DFT results

| compound | case | theory | remark | result |
|---|---|---|---|---|
| amorphous HfO2 with 6.7 OH per nm² | reaction Hf(NMe2)4 → HfC8H24N4(H)* (in which the surface's O-H bond parts, with what it took from the surface in brackets; Hf(NMe2)4 = tetrakis(dimethylamido)hafnium) at a full inhibitor layer of p-toluidine (bound by toluidine + OH* → C7H8N* + H2O; 4.2 per nm²), 1.19 nm² cell, gas at 10 Pa | transition-state theory on ωB97M-V//r2SCAN+rVV10 | not checked against measurements; a higher saddle may lie on the way; a product has no bond to the surface, and might desorb; one patch of a glass that a learned potential made; other bonds change too; with estimated vibrations | log10 of the reverse rate constant in s⁻¹ (250 °C) -0.6 |
| clean (100) surface of TiN | reaction [C8H17S]* + MoO2Cl2 → Cl* + [C8H17S]MoO2Cl* at a full inhibitor layer of 1-octanethiol (bound by OctSH → C8H17S* + ½ H2; 5.6 per nm²), less one molecule per cell,, 1.78 nm² slab cell, gas phase at 10 Pa | transition-state theory on r2SCAN+rVV10 | not checked against measurements; from a constrained structure, not a true saddle; in the adsorbed product the ligand only bridges to the surface; other bonds change too; the reference layer relaxed to a lower form; the top may be a constrained point on the way into the layer; the top of the way in, as none of the reaction's own was located; with estimated vibrations | log10 of the reverse rate constant in s⁻¹ (400 °C) -6.0 |